Computed values

When Cs3KH3Br in Pmmm is calculated with GGA-PBEsol, the direction-averaged optical dielectric constant is 2.926 and the direction-averaged n(0) is 1.711.